{"compound": "clean W(110) vs. amorphous SiO2 with 4.1 OH/nm²", "system": "initial uptake of methoxo(methyl)bis(methylcyclopentadienyl)hafnium after the inhibitor acetylacetone (enol) (100 Pa; a full layer wherever it stays), precursor at 10 Pa", "method": "transition-state theory on optB88-vdW//r2SCAN+rVV10 (no better than guessing on published processes)", "remark": "r2SCAN+rVV10 missed its lab check on sticking probabilities; first steps on ideal surfaces, not a film's selectivity; one patch of a glass that a learned potential made; the reference surface relaxed to a lower form; the slab has a lower form; this approach missed its lab check on selectivity; uptake on W(110) may be too high", "log10[uptake rate on W(110) / uptake rate on SiO2] at 150 °C": -18.2, "log10[uptake rate on W(110) / uptake rate on SiO2] at 250 °C": -16.3, "log10[uptake rate on W(110) / uptake rate on SiO2] at 350 °C": -14.9}